{"formula": "atomic iodine adsorbed on Si-terminated Mo3Si(110)", "xc": "detailed balance with unit sticking on RPBE//rev-vdW-DF2", "remark": "the same calculation in rev-vdW-DF2 missed its lab check on binding energies", "common logarithm of the desorption rate coefficient k_des in s⁻¹ at 200 °C": -7.3, "common logarithm of the desorption rate coefficient k_des in s⁻¹ at 300 °C": -3.6, "common logarithm of the desorption rate coefficient k_des in s⁻¹ at 400 °C": -1.0}